{"formula": "Na5ReO6", "sg": "C2/m", "case": "neutral Na vacancy (site 2 of 3), 36-atom cell, from the pure elements", "xc": "GGA-PBEsol", "E_form [eV]": 3.73}
{"formula": "hafnium tantalum carbide (HfTa4C5)", "sg": "C2/m, No. 12", "xc": "PET-OMAD-S (machine-learned potential)", "lowest optical phonon frequency at Γ (imaginary shown as negative) [cm⁻¹]": 92.84}
{"formula": "SnGeSi4O12", "sg": "C2, No. 5", "xc": "GGA-PBEsol", "volume per atom [Å³ per atom]": 13.6}
{"formula": "ScIn2GaO6", "sg": "R3", "xc": "GGA-PBE", "G_Hill [GPa]": 66.05, "E_Hill [GPa]": 174.7, "C11 [GPa]": 280.7, "C12 [GPa]": 144.3, "C13 [GPa]": 104.7, "C33 [GPa]": 227.5}